Crystal, Space group, System, Functional, Highest PBEsol+U+V on-site magnetic moment [μ_B]
infinite-layer CuSrO2, P4/mmm, element: Cu, PBEsol+U+V (U and V by linear response), 0.60
Sr4Ca3Co4SnP8O32, P1, element: Co, PBEsol+U+V (U and V by linear response), 2.60
spinel cobalt chromite, Fd-3m, element: Co, PBEsol+U+V (U and V by linear response), 2.51